{"compound": "Ru-Ni-Al compound Ru2NiAl3", "space_group": "P4/mmm", "method": "DFT-LDA", "near-Fermi-level density of states (DOS, window half-width ≈ 0.2 eV) [states/eV per atom]": 0.590}
{"compound": "Au-In-Sn compound Au3In4Sn", "space_group": "P4mm", "method": "GGA-PBEsol", "remark": "doubtful", "near-Fermi-level density of states (DOS, window half-width ≈ 0.2 eV) [states/eV per atom]": 0.384}
{"compound": "Mg-Au-Cu-Al compound Mg4AuCu2Al", "space_group": "C2/m", "system": "sheared by +1.5% between the [100] and [010] axes", "method": "GGA-PBEsol", "near-Fermi-level density of states (DOS, window half-width ≈ 0.2 eV) [states/eV per atom]": 0.285, "energy difference ΔE with respect to the unstrained lattice [meV per atom]": 0.425, "shear stress [GPa]": 0.553}
{"compound": "LuZrBi", "space_group": "P4/nmm", "method": "HSE", "near-Fermi-level density of states (DOS, window half-width ≈ 0.2 eV) [states/eV per atom]": 0.619}
{"compound": "Ta-Cu compound TaCu5", "space_group": "P-62m", "system": "+3% uniaxial deformation along [0001]", "method": "GGA-PBEsol", "near-Fermi-level density of states (DOS, window half-width ≈ 0.2 eV) [states/eV per atom]": 0.386, "energy difference ΔE with respect to the unstrained lattice [meV per atom]": 8.067, "uniaxial normal stress (compression negative) [GPa]": 7.209}
{"compound": "Cr7Sn", "space_group": "I4/mmm", "method": "r²SCAN", "remark": "doubtful", "near-Fermi-level density of states (DOS, window half-width ≈ 0.2 eV) [states/eV per atom]": 0.468, "spin polarisation of the electronic states near the Fermi level [%]": 8.94, "G_VRH [GPa]": 77.28, "Young's modulus E in the Hill approximation [GPa]": 181.8, "second-order elastic constant C11 [GPa]": 204.4, "second-order elastic constant C12 [GPa]": 35.95}
{"compound": "Ta2Ge (tantalum germanide)", "space_group": "I4/mcm", "method": "DFT-LDA", "near-Fermi-level density of states (DOS, window half-width ≈ 0.2 eV) [states/eV per atom]": 0.601}
{"compound": "Au2NbSe (gold niobium selenide)", "space_group": "R-3m", "method": "rVV10", "near-Fermi-level density of states (DOS, window half-width ≈ 0.2 eV) [states/eV per atom]": 0.668, "average Fermi velocity [10⁵ m/s]": 3.842}
{"compound": "Y-Ru-Cd compound YRu2Cd3", "space_group": "P6/mmm", "system": "under an applied pressure of 20 GPa", "method": "GGA-PBEsol", "near-Fermi-level density of states (DOS, window half-width ≈ 0.2 eV) [states/eV per atom]": 0.823}
{"compound": "MnB4 (manganese boride)", "space_group": "Pnnm", "system": "+0.75% uniaxial deformation along [001]", "method": "r²SCAN", "near-Fermi-level density of states (DOS, window half-width ≈ 0.2 eV) [states/eV per atom]": 0.108, "spin polarisation of the electronic states near the Fermi level [%]": -7.89, "maximum spin magnetic moment on a single atom [Bohr magnetons]": 0.745}
{"compound": "SrNiPdGe (strontium nickel palladium germanide)", "space_group": "P-6m2", "system": "in the SrNiPdSi lattice", "method": "r²SCAN", "near-Fermi-level density of states (DOS, window half-width ≈ 0.2 eV) [states/eV per atom]": 0.541}
{"compound": "Co4Ag3", "space_group": "R-3m", "system": "+0.75% uniaxial strain along [11-20]", "method": "r²SCAN", "near-Fermi-level density of states (DOS, window half-width ≈ 0.2 eV) [states/eV per atom]": 0.599, "spin polarisation of the electronic states near the Fermi level [%]": -58.04, "maximum spin magnetic moment on a single atom [Bohr magnetons]": 1.996, "energy difference ΔE with respect to the unstrained lattice [meV per atom]": 0.370, "uniaxial normal stress (compression negative) [GPa]": 1.160}
{"compound": "ZrGe (zirconium germanide)", "space_group": "Pnma", "system": "under an applied pressure of 4 GPa", "method": "OFR2", "near-Fermi-level density of states (DOS, window half-width ≈ 0.2 eV) [states/eV per atom]": 0.233}
{"compound": "Hf-Ir-Al compound HfIr5Al4", "space_group": "P4/mmm", "system": "+1.5% uniaxial deformation along [001]", "method": "GGA-PBEsol", "near-Fermi-level density of states (DOS, window half-width ≈ 0.2 eV) [states/eV per atom]": 0.217, "energy difference ΔE with respect to the unstrained lattice [meV per atom]": 2.449, "uniaxial normal stress (compression negative) [GPa]": 3.831}
{"compound": "Zr-Ni-Au compound Zr5Ni2Au", "space_group": "P-4m2", "method": "GGA-PBEsol", "near-Fermi-level density of states (DOS, window half-width ≈ 0.2 eV) [states/eV per atom]": 0.836}
{"compound": "V2NbGe2", "space_group": "P4/mbm", "method": "HLE17", "near-Fermi-level density of states (DOS, window half-width ≈ 0.2 eV) [states/eV per atom]": 0.892}
{"compound": "CaNi2GeSi", "space_group": "P4/nmm", "method": "MS1", "near-Fermi-level density of states (DOS, window half-width ≈ 0.2 eV) [states/eV per atom]": 0.507}
{"compound": "Cd-Sc-Zr compound CdSc2Zr", "space_group": "P4/mmm", "system": "+0.75% (001) biaxial strain", "method": "r²SCAN", "near-Fermi-level density of states (DOS, window half-width ≈ 0.2 eV) [states/eV per atom]": 0.946, "average Fermi velocity [10⁵ m/s]": 2.483, "energy difference ΔE with respect to the unstrained lattice [meV per atom]": 0.353, "mean in-plane stress σ_∥ (positive = tensile) [GPa]": 0.571}
{"compound": "LaRhPdSbAs", "space_group": "P4/nmm", "system": "-1.5% biaxial strain in the (001) plane", "method": "r²SCAN", "remark": "doubtful", "near-Fermi-level density of states (DOS, window half-width ≈ 0.2 eV) [states/eV per atom]": 0.397}
{"compound": "Co6AlGa", "space_group": "P4/mmm", "system": "+0.75% biaxial strain in the (110) plane", "method": "rMS-RPBEl", "near-Fermi-level density of states (DOS, window half-width ≈ 0.2 eV) [states/eV per atom]": 0.717, "spin polarisation of the electronic states near the Fermi level [%]": -52.10, "maximum spin magnetic moment on a single atom [Bohr magnetons]": 1.668}
{"compound": "Ag-Au compound Ag9Au", "space_group": "Pmmm", "method": "HSE", "remark": "doubtful: the k-mesh, or the interpolation on it, may be too coarse", "near-Fermi-level density of states (DOS, window half-width ≈ 0.2 eV) [states/eV per atom]": 0.231}
{"compound": "Y-Pd-Al compound YPd2Al3", "space_group": "P6/mmm", "method": "r2SCAN-L", "near-Fermi-level density of states (DOS, window half-width ≈ 0.2 eV) [states/eV per atom]": 0.425}
{"compound": "Ti-Mn-Pd-Cd compound TiMnPdCd", "space_group": "Pmmm", "system": "+1.5% (010) biaxial strain", "method": "GGA-PBEsol", "remark": "doubtful", "near-Fermi-level density of states (DOS, window half-width ≈ 0.2 eV) [states/eV per atom]": 0.824, "average Fermi velocity [10⁵ m/s]": 2.769, "spin polarisation of the electronic states near the Fermi level [%]": -49.81, "maximum spin magnetic moment on a single atom [Bohr magnetons]": 2.540, "energy difference ΔE with respect to the unstrained lattice [meV per atom]": 2.611, "mean in-plane stress σ_∥ (positive = tensile) [GPa]": 1.926}
{"compound": "V4WC4P", "space_group": "R-3m", "method": "optB86b-vdW", "near-Fermi-level density of states (DOS, window half-width ≈ 0.2 eV) [states/eV per atom]": 0.743}
{"compound": "V-Ir-Ni compound VIr4Ni3", "space_group": "I4/mmm", "method": "GGA-PBEsol", "near-Fermi-level density of states (DOS, window half-width ≈ 0.2 eV) [states/eV per atom]": 1.146, "G_VRH [GPa]": 149.4, "Young's modulus E in the Hill approximation [GPa]": 385.5, "second-order elastic constant C11 [GPa]": 480.0, "second-order elastic constant C12 [GPa]": 227.7, "second-order elastic constant C13 [GPa]": 238.5}
{"compound": "V-Mo-Co compound VMoCo8", "space_group": "P4/m", "method": "GGA-PBEsol", "near-Fermi-level density of states (DOS, window half-width ≈ 0.2 eV) [states/eV per atom]": 1.396, "spin polarisation of the electronic states near the Fermi level [%]": -21.80, "G_VRH [GPa]": 114.4, "Young's modulus E in the Hill approximation [GPa]": 294.9, "second-order elastic constant C11 [GPa]": 355.3, "second-order elastic constant C12 [GPa]": 142.8}
{"compound": "BaBiS3 (barium bismuth sulfide)", "space_group": "Pm-3m", "method": "HSE", "near-Fermi-level density of states (DOS, window half-width ≈ 0.2 eV) [states/eV per atom]": 0.222, "G_VRH [GPa]": 29.55, "Young's modulus E in the Hill approximation [GPa]": 75.50, "second-order elastic constant C11 [GPa]": 111.9, "second-order elastic constant C12 [GPa]": 28.93, "second-order elastic constant C44 [GPa]": 23.49}
{"compound": "VCo2Si3", "space_group": "R3m", "system": "+1% uniaxial strain along [0001]", "method": "vdW-DF2", "near-Fermi-level density of states (DOS, window half-width ≈ 0.2 eV) [states/eV per atom]": 0.442}
{"compound": "RhSi2", "space_group": "Fm-3m", "system": "on the lattice of RhGe2", "method": "r²SCAN", "near-Fermi-level density of states (DOS, window half-width ≈ 0.2 eV) [states/eV per atom]": 0.349, "average Fermi velocity [10⁵ m/s]": 8.004, "G_VRH [GPa]": 20.71, "Young's modulus E in the Hill approximation [GPa]": 57.70, "second-order elastic constant C11 [GPa]": 106.2, "second-order elastic constant C12 [GPa]": 81.70}
{"compound": "Sr2TaPt4Si3 (strontium tantalum platinum silicide)", "space_group": "P-4m2", "method": "HSE", "near-Fermi-level density of states (DOS, window half-width ≈ 0.2 eV) [states/eV per atom]": 0.372}
{"compound": "SnS", "space_group": "Amm2", "method": "rev-vdW-DF2", "near-Fermi-level density of states (DOS, window half-width ≈ 0.2 eV) [states/eV per atom]": 0.052}
{"compound": "AsTe", "space_group": "Fm-3m", "system": "-0.5% uniaxial deformation along [001]", "method": "r²SCAN", "near-Fermi-level density of states (DOS, window half-width ≈ 0.2 eV) [states/eV per atom]": 0.478, "average Fermi velocity [10⁵ m/s]": 15.93, "energy difference ΔE with respect to the unstrained lattice [meV per atom]": 0.244, "uniaxial normal stress (compression negative) [GPa]": -0.665}